| formula | space group | functional | ΔE_mix vs. Cm In₅GaAs₆ and Cm In₅GaSb₆ [meV/atom] |
|---|---|---|---|
| As₅GaIn₅Sb | No. 8 | r2SCAN | 11.45 |